tetragonal Nb2MoPt (P4/mmm) by HSE (remark: doubtful: it includes the strain energy of another functional's geometry) => energy of formation -0.4 eV per atom
tetragonal SrAu2In2 (P4/nmm) by MS1 => energy of formation -0.6 eV per atom